Calculated properties

According to r2SCAN, As in place of Si at the interface of Ti3SiC2(0001) on 4H-SiC(0001) (0.76×10¹⁴ per cm²) (remark: the reference site may not be converged; an idealized interface; this method failed its lab check on Si and Ge) has a difference in dopant formation energy, interface minus bulk 4H-SiC of -1.85 eV and an impurity segregation energy (interface minus bulk Ti<sub>3</sub>SiC<sub>2</sub>) of 2.27 eV. According to r2SCAN, N substituting for Si at the Si(110)/SiO<sub>2</sub> interface (abrupt model) (0.8 × 10¹⁴ atoms per square centimeter) (remark: another sort of site lies lower; an idealized interface; this method failed its lab check) has a segregation energy from bulk Si of -2.21 eV and an upward shift of the SiO<sub>2</sub> band edges relative to silicon caused by the dopant of -0.08 eV. According to r2SCAN, N substituting for Si at the PtSi(110)/Si(111) interface (1.3 × 10¹⁴ atoms per square centimeter) (remark: another sort of site lies lower; an idealized interface; this method failed its lab check) has a segregation energy from bulk Si of -1.54 eV, an impurity segregation energy (interface minus bulk PtSi) of -3.35 eV, a transfer energy from bulk Si to bulk PtSi of 1.80 eV and a ΔSBH for electrons (doped − undoped) of 0.20 eV. According to r2SCAN, Al substituting for Ga at the Pt(311)/GaN(10-10) interface (0.67 × 10¹⁴ atoms per square centimeter) (remark: an idealized interface; this method failed its lab check on Si and Ge) has an impurity segregation energy (interface minus bulk GaN) of -0.06 eV and a ΔSBH for electrons (doped − undoped) of 0.01 eV. According to r2SCAN, the N-on-As or N-on-P substitutional defect at the interface of In<sub>0.5</sub>Al<sub>0.5</sub>As on (001) InP (0.72 × 10¹⁴ atoms per square centimeter) has an impurity segregation energy (interface minus bulk InP) of -0.36 eV, an impurity segregation energy (interface minus bulk In<sub>0.5</sub>Al<sub>0.5</sub>As) of 0.21 eV and a change in the band discontinuities ΔE<sub>v</sub> and ΔE<sub>c</sub> (In<sub>0.5</sub>Al<sub>0.5</sub>As minus InP) of 0.00 eV. At the HSE06 level, Sb in place of Si at the interface of TiSi(101) on Si(001) (1.69×10¹⁴ per cm²) (remark: a nearly equal site gives another shift; an idealized interface; the same calculation in r2SCAN failed its lab check) shows a segregation energy from bulk Si of -0.84 eV, an impurity segregation energy (interface minus bulk TiSi) of -1.38 eV, a transfer energy from bulk Si to bulk TiSi of 0.55 eV and a ΔSBH for electrons (doped − undoped) of -0.38 eV. According to r2SCAN, Ga in place of Si at the interface of TiSi(001) on Si(111) (0.49×10¹⁴ per cm²) (remark: the contact is strongly strained; an idealized interface; this method failed its lab check) has a segregation energy from bulk Si of -0.80 eV and an impurity segregation energy (interface minus bulk TiSi) of -0.60 eV. At the r2SCAN level, Si in place of Ga at the interface of Pt(311) on GaN(10-10) (2.02×10¹⁴ per cm²) (remark: the reference site may not be converged; a lone dopant may differ; an idealized interface; this method failed its lab check on Si and Ge) shows an impurity segregation energy (interface minus bulk GaN) of -1.84 eV. According to HSE06, C substituting for Si at the TiSi(001)/Si(111) interface (1.95 × 10¹⁴ atoms per square centimeter) (remark: another sort of site lies lower; the contact is strongly strained; a lone dopant may differ; an idealized interface; the same calculation in r2SCAN failed its lab check) has a segregation energy from bulk Si of -0.96 eV, an impurity segregation energy (interface minus bulk TiSi) of -1.73 eV and a transfer energy from bulk Si to bulk TiSi of 0.77 eV. At the r2SCAN level, B substituting for Si at the WSi<sub>2</sub>(110)/Si(001) interface (1.12 × 10¹⁴ atoms per square centimeter) (remark: the reference site may not be converged; an idealized interface; this method failed its lab check) shows a segregation energy from bulk Si of -1.14 eV, an impurity segregation energy (interface minus bulk WSi<sub>2</sub>) of -1.70 eV and a transfer energy from bulk Si to bulk WSi<sub>2</sub> of 0.55 eV. According to HSE06, B substituting for Si at the TiSi(111)/Si(001) interface (1.12 × 10¹⁴ atoms per square centimeter) (remark: the reference site may not be converged; an idealized interface; the same calculation in r2SCAN failed its lab check) has a segregation energy from bulk Si of -1.25 eV, an impurity segregation energy (interface minus bulk TiSi) of -0.65 eV and a transfer energy from bulk Si to bulk TiSi of -0.59 eV. At the HSE06 level, SiO<sub>2</sub>/Si(001):F_i, graded interface (1.69 × 10¹⁴ atoms per square centimeter) (remark: another sort of site lies lower; a nearly equal site gives another shift; an idealized interface; this method failed its lab check) shows a segregation energy from bulk Si of -1.43 eV and an upward shift of the SiO<sub>2</sub> band edges relative to silicon caused by the dopant of 0.13 eV.